First-principles data

Formula & System & Functional & Remark & Result \\
\hline
α-cristobalite SiO$_{2}$(101) terminated by 4.9 non-geminal single silanol groups per nm² & reaction O-HfCl3* + Me2NNH2 → O-HfCl2(NHNMe2)* + HCl (co-reactant's ligand exchange; following O-H* + HfCl4 → O-HfCl3* + HCl; the grafted Hf is bonded to one O and one OH of the surface), 1.63 nm² surface cell & ωB97M-V//r2SCAN+rVV10 & r2SCAN+rVV10 missed its lab check on barriers; a barrierless path may exist; a lower path may exist; the saddle may be that of another motion & E$_{a}$ (relative to the adsorbed state) 1.08 eV; E$_{TS}$ relative to separated reactants -0.20 eV; E$_{b}$,rev from an intermediate state 0.34 eV; E$_{a}$,overall incl. desorption (largest energy increase from any state to a later one) 1.44 eV \\
clean copper (111) surface & reaction RuCpEt(CO)2 → Ru(C5H5)(CO)2* + Et* (RuCpEt(CO)2 = dicarbonyl(cyclopentadienyl)(ethyl)ruthenium), 0.88 nm² supercell & r2SCAN+rVV10 & this method missed its lab check on barriers; a lower path may exist; the saddle may be that of another motion & activation energy E$_{a}$ referenced to the adsorbed state 0.95 eV; E$_{TS}$ relative to the separated reactants 0.10 eV \\
bare Si(001)-(2×1) surface, biaxial strain +1.5% & reaction P (second layer) + Si (top layer) → P (top layer) + Si (second layer) (direct exchange between the top two layers; the two bonded atoms swap places directly, with no adatom or vacancy to help), 2.44 nm² surface cell & RPBE//r2SCAN+rVV10 & not checked against measurements; a bare dimer is flat rather than buckled in some state; a higher saddle may lie on the way; its electronic state is in doubt; on this stretched face a flat dimer may be lower & activation barrier 1.34 eV; activation energy of the reverse reaction 1.94 eV; max(E$_{j}$ − E$_{i}$) over all states i and later states j of the reaction path 1.35 eV \\
bare InP(110) & etch step NF3(g) → F (on 1 In) + NF2 (on 1 P) (NF3 breaking its N-F bond), 1.47 nm² cell & rev-vdW-DF2//r2SCAN+rVV10 & not checked against measurements & activation energy E$_{a}$, referenced to the adsorbed state 0.05 eV; transition state energy with respect to the separated reactants -0.11 eV; activation energy of the reverse reaction 1.94 eV; largest cumulative energy rise between any state and a later one on the reaction pathway 0.05 eV \\
bare Pnma-NiSi(010) (b < a, c) & reaction H2 → H* + H*, 1.13 nm² supercell & rev-vdW-DF2//r2SCAN+rVV10 & r2SCAN+rVV10 missed its lab check on barriers; the slab has a lower form & activation energy E$_{a}$ referenced to the adsorbed state 0.42 eV; E$_{TS}$ relative to the separated reactants 0.24 eV \\
pristine monoclinic HfO$_{2}$($\bar{1}$11) & etch step *HfF + HF(g) → *HfF-F + H (on 1 O) (HF splitting its H-F bond; once the site has reacted with 1 HF), 1.31 nm² surface cell & r2SCAN+rVV10 & not checked against measurements; a higher saddle may lie on the way; the saddle covers only a later part of the step & barrier height measured from the initial state of the reaction path 0.08 eV; transition state energy with respect to the separated reactants -1.48 eV \\
AlN(10$\bar{1}$0) with each topmost Al capped by one NH$_{2}$ and each topmost N by one H & etch step *Al + *NH2 + HF(g) + HF(g) → *Al-F + HF(g) + NH3(g) (HF turning NH2 into NH3, with a second HF as the proton's relay), 0.93 nm² surface cell & r2SCAN+rVV10 & not checked against measurements; a higher saddle may lie on the way; the saddle covers only a later part of the step & forward barrier from the starting geometry of the path 0.50 eV; TS energy relative to isolated reactants -1.51 eV; effective activation energy E$_{a}$,eff (largest rise from any state to any subsequent state, desorption included) 0.57 eV \\
F-Si(100) surface (2×1, 1 F on each dimer atom) & etch step (*Si)2(*SiF)Si• + CH3Cl(g) → (*Si)2(*SiF)SiCl + CH3(g) (the dangling bond taking Cl from CH3Cl), 1.18 nm² surface cell & HSE06-D3(BJ)//r2SCAN+rVV10 with a CCSD(T) cluster correction & this method missed its lab check on barriers; semilocal DFT tends to lower or remove radicals' barriers & forward barrier from the adsorbed state 0.57 eV; TS energy relative to isolated reactants 0.23 eV; ΔE‡_rev (adsorbed products → TS) 0.80 eV; effective activation energy E$_{a}$,eff (largest rise from any state to any subsequent state, desorption included) 0.57 eV \\
H-covered GaN(0001) surface & reaction H2O(g) + H* → OH* + H2(g) (exchange with a surface group; the molecule's H atom bonds to the surface group's H atom, and the rest of the molecule stays on the surface) at a surface Ga atom, H adatoms at 0.75 per surface atom, 1.05 nm² cell & rev-vdW-DF2//r2SCAN+rVV10 & not checked against measurements; a higher saddle may lie on the way; the saddle covers only part of the step & E$_{a}$ (relative to the adsorbed state) 0.83 eV; E$_{TS}$ relative to separated reactants -0.35 eV; ΔE‡_rev (adsorbed products) 0.19 eV \\
amorphous Ta$_{2}$O$_{5}$ with an areal OH density of 4.7 groups/nm² & reaction O-H* + Zr(NMe2)4 → O-Zr(NMe2)3* + HNMe2 (first ligand exchange), 1.27 nm² surface cell & ωB97M-V//r2SCAN+rVV10 & r2SCAN+rVV10 missed its lab check on barriers; a barrierless path may exist; a lower path may exist; one patch of a glass that a learned potential made & E$_{a}$ (relative to the adsorbed state) 0.06 eV; E$_{TS}$ relative to separated reactants -1.55 eV; ΔE‡_rev (adsorbed products) 0.66 eV \\
Re(0001) with 3.8 Cl per nm² on its terrace & etch step *ReCl3 + *Cl → ReCl4(g) (the Re is an adatom, and takes Cl from the terrace), 1.05 nm² cell & RPBE//r2SCAN+rVV10 & not checked against measurements; a higher saddle may lie on the way; a structure isn't fully relaxed; the path was followed in a higher electronic state & activation barrier 0.78 eV; barrier for the reverse step, starting from the adsorbed products 0.36 eV \\
unmodified α-Al$_{2}$O$_{3}$(0001) surface & ligand transfer O* + MoF6 → O-MoF5* + F*, which hands F to a top Al atom (originally bonded to 3 O), 1.37 nm² surface cell & r2SCAN+rVV10 & not checked against measurements & activation energy E$_{a}$, referenced to the adsorbed state 0.07 eV; transition state energy with respect to the separated reactants -2.31 eV; largest cumulative energy rise between any state and a later one on the reaction pathway 0.07 eV \\
TiN(100) (clean surface) & reaction Mo(C6H6)2 → C12H11Mo* + H* (by C-H scission, on the surface's metal atoms) at a full inhibitor layer of butanethiol (bound by BuSH → C4H9S* + ½ H2; 5.6 per nm²), 1.78 nm² supercell & rev-vdW-DF2//r2SCAN+rVV10 & not checked against measurements; from a constrained structure, not a true saddle; its electronic state is in doubt; the inhibitors move aside, over an unknown barrier; the reference layer relaxed to a lower form & activation energy E$_{a}$ referenced to the adsorbed state 7.18 eV \\
dimerized Si$_{0.5}$Ge$_{0.5}$(100)-2×1 with one H adsorbed at each end of every dimer & reaction Si-H* + SiH(NMe2)3 → Si-SiH(NMe2)2* + HNMe2 (ligand exchange on a hydrogen-ended surface), 1.22 nm² surface cell & rev-vdW-DF2//r2SCAN+rVV10 & not checked against measurements; one random arrangement of the alloy & E$_{a}$ (relative to the adsorbed state) 1.10 eV; E$_{TS}$ relative to separated reactants 0.55 eV; ΔE‡_rev (adsorbed products) 0.28 eV \\
clean tungsten (110) surface & reaction C6H6 → C6H5* + H* (by C-H scission), 1.13 nm² supercell & r2SCAN+rVV10 & this method missed its lab check on barriers & activation energy E$_{a}$ referenced to the adsorbed state 0.91 eV; E$_{TS}$ relative to the separated reactants -2.02 eV \\
Si$_{27}$C$_{18}$O$_{45}$H$_{54}$ model of porous organosilicate glass (SiCOH) with two methyls for every three silicon atoms & reaction Si-O + NH3 → Si-NH2 + H-O of one molecule with one Si-O bond, bond with the minimum transition-state energy among those sampled & r2SCAN+rVV10 & barely checked against measurements; the glass is a bond-switching model; probably about 0.2 eV too low, to judge by coupled cluster on molecules & energy barrier relative to the most stable pre-reaction complex at the bond 1.10 eV \\